DFT results

Within DFT (r2SCAN), intermetallic ScPt2In in No. 63 is found to have a 3d-projected local density of states at the Fermi level per eV per scandium atom of 0.51, a 5d-projected local density of states at the Fermi level per eV per platinum atom of 0.19, a 5s-projected local density of states at the Fermi level per eV per indium atom of 0.094 and a 5p-projected local density of states at the Fermi level per eV per indium atom of 0.45. Within r²SCAN+rVV10, C16H32N2O9 in No. 5 is found to have an atomic volume of 7.0 Å^3/atom. Sr2AgMoO6 (strontium silver molybdenum oxide) in No. 14 was studied in DFT (r2SCAN), where its mean Bader atomic volume of silver equals 14.8 Å³, its mean Bader atomic volume of strontium equals 16.1 Å³, its mean Bader atomic volume of molybdenum equals 8.4 Å³ and its mean Bader atomic volume of oxygen equals 13.3 Å³. Sc2Co2AgZn5 in P4/mbm was studied in DFT (r2SCAN), where its shortest Co–Zn bond length equals 2.49 angstrom, its shortest Sc–Co bond length equals 2.55 angstrom and its shortest Ag–Zn bond length equals 2.79 angstrom.